Computed values

Q: What does MACE-MPA-0+D3(BJ) (machine-learned potential) give for Ba2ScTaO6 (space group P4/mmm, No. 123) (P4/mmm order with 67% unlike pairs)?
A: The transverse sound velocity v_t of the polycrystalline aggregate is 3.718 km/s and the θ_D from elastic constants is 507.2 K.

Q: What does r2SCAN give for Sc5YN6 (space group C2/m) (remark: doubtful: it includes the strain energy of another functional's geometry)?
A: The enthalpy of formation is -2.14 eV per atom.

Q: What does PBE give for Ba2ZrSnO6 (space group P4/mmm, No. 123) (remark: doubtful)?
A: The hole eff. mass (directional harmonic avg.) is 1.189 mₑ.

Task: estimate the r2SCAN result for CaPtZnGa (space group R3m, No. 160) (remark: doubtful: it includes the strain energy of another functional's geometry).
Answer: enthalpy of formation -0.71 eV per atom